When ordered Zn$_{0.5}$Hg$_{0.5}$Te [P-4m2, no. 115] is calculated with DFT (LDA) (remark: doubtful: it includes the strain energy of another functional's geometry), the mixing enthalpy with respect to F-43m ZnTe and F-43m HgTe is 13.46 meV atom⁻¹.